Calculations on a Cl atom (bonded to Ge; Cl-Ge 2.23 Å) of intact adsorbed GeCl4 on OH-terminated amorphous Al₂O₃ (7.2 OH nm⁻²) (coverage 0.90 × 10¹⁴ cm⁻²) with PBEsol ΔSCF on r2SCAN+rVV10 geometries (remark: not checked against measurements; one small patch, and a learned potential made the glass; the surface is metastable, as it has a lower form; a bond of the surface opens) yield a ΔBE(Cl 2p3/2) vs. Cl bonded to Ge in GeCl₄(g) of -2.77 eV.

With PBEsol ΔSCF on r2SCAN+rVV10 geometries, we obtain for a Si atom (in Cl4HOSi2; bonded to 3 Cl and Si) of the adsorbed product of the step O-Si(SiCl3)Cl2* + H2O → O-Si(SiCl3)Cl(OH)* + HCl (earlier: Si2Cl6 binds at O-H and loses Cl as HCl; SiCl3 = trichlorosilyl) on OH-terminated amorphous SiO₂ (4.1 OH nm⁻²) (coverage 0.69 × 10¹⁴ cm⁻²) (remark: its lab check passed, but had no case like this; one small patch, and a learned potential made the glass; the surface is metastable, as it has a lower form; the product may have lower forms) a BE(Si 2p3/2) relative to E_vac of the surface prior to adsorption (single-line experimental calibration) of 108.36 eV and a Si 2p3/2 BE shift from the substrate signal of -0.22 eV.

With PBEsol, we obtain for polar orthorhombic (Pca21) HfO2 with Sc on 6.25% of the cation sites and compensating vacancies on 1.56% of the O sites (stress-free, one quasi-random Hf30Sc2O63 cell, lowest unconstrained path found for polarization reversal in 32 formula units) (remark: not checked against measurements) an activation barrier for ferroelectric switching of 52.1 meV per formula unit.

Calculations on gaseous Co(EtCp)2 with ωB97M-V//PBE0-D3(BJ) (remark: a ground state's spin is unsure) yield a ground-state spin multiplicity, M = 2S + 1 of 2.